First-principles data

wurtzite AlN (space group P63mc), As on Al's site, charge -1, spin 1/2, about Cs symmetry, nucleus: N with 3 Al at 1.82 to 1.83 Å, 2.49 Å from the atom with the most spin | r2SCAN on HSE06 geometries (remark: this charge is never the stable one) | quadrupolar coupling constant CQ for nitrogen-14 0.72 MHz | integrated spin magnetization in the atom's Voronoi volume 0.212 electrons
β-trisilicon tetranitride (space group #176), vacancy–oxygen complex (v_Si–O_i), charge +3, spin 1/2, about C1 symmetry, nucleus: N with 2 N at 1.35 to 1.36 Å and 1 O at 1.37 Å, part of the defect and with the most spin | r2SCAN on HSE06 geometries | quadrupolar coupling constant CQ for nitrogen-14 -5.97 MHz | integrated spin magnetization in the atom's Voronoi volume 0.449 electrons
α-gallium mononitride, vacancy–hydrogen complex (v_Ga–H_i), charge -1, spin 1/2, about C1 symmetry, nucleus: N with 3 Ga at 1.93 to 1.94 Å, with the most spin | r2SCAN on HSE06 geometries | quadrupolar coupling constant CQ for nitrogen-14 3.63 MHz | integrated spin magnetization in the atom's Voronoi volume 0.770 electrons